| crystal | space group | theory | r2SCAN electronic dielectric constant |
|---|---|---|---|
| delafossite AgLuO2 | - | r2SCAN meta-GGA | 4.84 |
| RbCd(CO3)F | P-6m2 | r2SCAN meta-GGA | 2.71 |
| Li3H2F | Cmc21 | r2SCAN meta-GGA | 2.56 |
| BiNbO4 | P2/c | r2SCAN meta-GGA | 6.25 |
| MgK4I6 | Im-3m | r2SCAN meta-GGA | 2.86 |
| Ra2PbB2O6 | C2/m | r2SCAN meta-GGA | 3.69 |
| GeMoN2S | P3m1 | r2SCAN meta-GGA | 9.00 |
| GeF3 | P21 | r2SCAN meta-GGA | 2.34 |